N-terminated rock-salt TaN(111) / bcc Mo(110) junction, bottom layer named first, 5:6 surface-cell coincidence, residual strain ≤ 0.7%, close-packed rows at 19° to those of the preceding crystal
functional: r2SCAN + Landauer transport
remark: this method missed its lab check on sharp joins of pure metals; an idealized interface; a form of nearly equal energy has another resistance; a layer is distorted or partly rebuilt
specific resistance: 2.37 fΩ m²
Landauer conductance per area: 0.3232 ×10¹⁵ S/m²

fcc Ir(111)/FeB-type TiSi(010) interface, bottom layer named first, 15:3 surface-cell coincidence, residual strain ≤ 1.3%, close-packed rows at 8° to those of the preceding crystal
functional: r2SCAN + Landauer transport
remark: this method missed its lab check on sharp joins of pure metals; an idealized interface; it has moments that may be an artifact
specific resistance: 4.39 fΩ m²
mean electron reflection probability (incident from the lower Ir): 92.1 %
mean electron reflection probability (incident from the upper TiSi): 39.7 %
Landauer conductance per area: 0.1500 ×10¹⁵ S/m²

(41-51) twin boundary in WC-type WC
functional: PBEsol with spin–orbit coupling + Landauer transport
remark: the same calculation in r2SCAN missed its lab check on pure metals' clean boundaries
specific resistance: 13.4 fΩ m²
mean electron reflection probability: 78.6 %
Landauer conductance per area: 0.05852 ×10¹⁵ S/m²

fcc Cu(111)/Cu(111) interface with 28.6 × 10¹⁴ O atoms/cm² between the two sides, order bottom → top, close-packed rows parallel, leads in twin relation
functional: LAK + Landauer transport
remark: the same calculation in r2SCAN missed its lab check on sharp joins of pure metals; an idealized interface; a lower structure may exist
specific resistance: 84.1 fΩ m²
mean electron reflection probability: 98.9 %
Landauer conductance per area: 0.01177 ×10¹⁵ S/m²

the fcc Rh(111) / about 10 Å of melt-quenched W2N / fcc Rh(111) junction, mean of 3 small samples, listed from the bottom up, close-packed rows parallel, the two leads aligned
functional: r2SCAN + Landauer transport
remark: this method missed its lab check on sharp joins of pure metals; a learned potential made the glass; it has moments that may be an artifact
specific resistance: 2.80 fΩ m²

(22-41) twin–matrix interface in TaN (structure type WC)
functional: PBEsol + Landauer transport
remark: the same calculation in r2SCAN missed its lab check on pure metals' clean boundaries; sensitive to the cell, as the crystal has few channels
specific resistance: 59.1 fΩ m²
mean electron reflection probability: 72.6 %
Landauer conductance per area: 0.01227 ×10¹⁵ S/m²

Σ59 (7-13)[11-2] symmetric tilt grain boundary in bcc W
functional: PBEsol with spin–orbit coupling + Landauer transport
remark: the same calculation in r2SCAN missed its lab check
specific resistance: 1.45 fΩ m²
mean electron reflection probability: 53.6 %
Landauer conductance per area: 0.3703 ×10¹⁵ S/m²

Σ37 (610)[001] symmetric tilt grain boundary in fcc Au
functional: LAK + Landauer transport
remark: the same calculation in r2SCAN missed its lab check; a lower structure may exist
specific resistance: 0.169 fΩ m²
mean electron reflection probability: 12.9 %
Landauer conductance per area: 0.7638 ×10¹⁵ S/m²